We ran GGA-PBEsol on copper tantalum selenide (Cu3TaSe4) (P-43m) (at the lattice parameters of Cu3VSe4) and found that its static εr is 8.1.
We ran GGA-PBEsol on half-Heusler TiPdGe and found that its static εr is 26.3.
We ran GGA-PBEsol on Si (pressurized to 1.5 GPa) and found that its static εr is 13.3. Measurements on Si (diamond, Fd-3m) at ambient pressure find a static permittivity of 11.7.
We ran GGA-PBEsol on ordered In0.5Sc0.5N (R3m) and found that its static εr is 12.6.
We ran GGA-PBEsol on Li8 O1 Se3 (Pm-3m) and found that its static εr is 15.8.